First-principles data

| formula | symmetry | case | theory | remark | result |
|---|---|---|---|---|---|
| Tl5InS4 | C2/m, #12 | isolated sheet, 1-layer-thick film | rev-vdW-DF2 | - | cleavage energy 0.37 J m⁻² |
| Ti5WCo4 (110) | P4/mmm, #123 | film thickness 6.4 Å | r²SCAN+rVV10 | - | D(E) averaged from about 0.2 eV below to about 0.2 eV above E_F 0.848 states/eV per atom |
| BaMgAl3 | I-4m2, #119 | indium replacing magnesium, 1/9 substitution | hybrid DFT (HSE06) | - | D(E) averaged from about 0.4 eV below to about 0.4 eV above E_F 0.275 states/eV per atom |
| BiIn3Te6 | P2_1/m, #11 | isolated sheet, 2L | DFT (r2SCAN) | - | electron affinity χ 4.39 eV |
| Sc6RuP2 | P31m, #157 | hafnium replacing scandium (11-fold site), 1/18 substitution | DFT (r2SCAN) | - | D(E) averaged from about 0.4 eV below to about 0.4 eV above E_F 0.858 states/eV per atom |
| RuSeTe (001) | P2_13, #198 | film thickness 6.2 Å | hybrid DFT (HSE06) | - | calculated direct band gap 1.579 eV |
| UAu2 (10-10) | P6/mmm, #191 | film thickness 12.4 Å | DFT-PBEsol | not the ground state | net magnetic moment μ 1.01 μB/atom |
| La6RuIr2Rh | R3, #146 | neutral ruthenium-on-iridium antisite (next to 6 La and 1 Ru), 30-atom supercell, elemental reference states | DFT-PBEsol | - | E_form 1.09 eV |
| MgZnGe3O8 | Cm, #8 | neutral magnesium self-interstitial, 26-atom supercell, elemental reference states | r²SCAN+rVV10 | doubtful: a reported test of magnetic order or of stability may not show what is said of it | E_form 0.73 eV |
| GaPSSe3 | P1 | - | hybrid DFT (HSE06) | - | calculated widest band gap in the vicinity of the Fermi level 2.677 eV; calculated HOMO-LUMO gap 2.677 eV |
| HfZrV4 | F-43m, #216 | tantalum replacing hafnium, 1/4 substitution | PET-OMat-S (machine-learned potential) | - | substitution energy E_sub -0.26 eV |
| Ru3Mo3Ni2 | P4mm | - | MACE-MPA-0 (machine-learned potential) | - | V/N 13.8 Å³ per atom |
| Mg3ZnGa4 | P-1, #2 | - | vdW-DF2 | - | D(E) averaged from about 0.4 eV below to about 0.4 eV above E_F 0.358 states/eV per atom |
| Rb2KPdF6 | I4/m | neutral F vacancy (2-fold site), 30-atom cell, from the pure elements | hybrid DFT (HSE06) | doubtful: it includes the strain energy of another functional's geometry | E_form 1.95 eV |
| TaTe4 | C2/c | Sc substituting for Ta, 1 in 6 | DFT (r2SCAN) | doubtful | substitution energy E_sub -2.19 eV |
| Y2SnS | I4_1/amd, #141 | - | PET-OMAD-S (machine-learned potential) | - | C44 13.72 GPa; largest normal-mode wavenumber at the simulation cell's Brillouin-zone center 278.5 cm-1; polycrystalline Poisson's ratio ν (Hill average) 0.296; speed of sound (longitudinal, polycrystalline) 4.515 km s⁻¹; aggregate shear-wave velocity V_S 2.432 km s⁻¹; elastic Debye temperature θ_D 276.8 K |
| Ag3Cu | P4/nmm, #129 | - | EAM (force field) | - | V/N 15.7 Å³ per atom |
| MgSc2ZrO | P2/m, #10 | fluorine replacing oxygen, 1/6 substitution | DFT (r2SCAN) | - | unit-cell edge length a 4.441 Å; unit-cell edge length b 4.435 Å; c lattice constant 4.603 Å; ⟨d⟩ from the doped site to its 6 NNs 2.315 Å; change in average atomic volume 1.024 % |
| FeIr3 | Pm-3m, #221 | aluminum replacing iron, 1/8 substitution | PBEsol+DMFT | - | highest long-lived on-site d-electron moment in the paramagnetic (PM) phase 1.559 μ_B; maximum short-time (τ = 0) d-shell moment 2.311 μ_B |
| Zr2VN2 (001) | C2/m, #12 | film thickness 11.0 Å | DFT (r2SCAN) | - | average nearest-neighbour interatomic distance 2.058 Å; separation of the film's two opposite outermost atomic planes 9.718 Å; separation of the closest pair of atoms 1.945 Å |
| Ru2ZnAl3 (110) | P4/mmm, #123 | film thickness 8.8 Å | PET-MAD-S 1.6 (machine-learned potential) | - | specific surface energy 1.86 J m⁻² |
| Ni2In-type FeNiGe (10-10) | - | film thickness 10.4 Å | DFT (r2SCAN) | not the ground state | net magnetic moment μ 0.94 μB/atom |
| Cu6CrO8 | Fm-3m, #225 | neutral copper-site vacancy, supercell size: 30 atoms | DFT (r2SCAN) | doubtful: the cells may be in different spin or electronic states, so their differences needn't come from the stated change | D(E) averaged from about 0.4 eV below to about 0.4 eV above E_F 0.273 states/eV per atom; electron spin polarization in an energy window around E_F 11.03 %; net spin magnetic moment per cell 8.786 μ_B; maximum spin magnetic moment on a single atom 2.473 μ_B |
| molybdenum oxytrichloride | C2, #5 | - | r²SCAN+rVV10 | doubtful: the result may have an error that comes from the set-up or the analysis | maximum spin magnetic moment on a single atom 0.465 μ_B |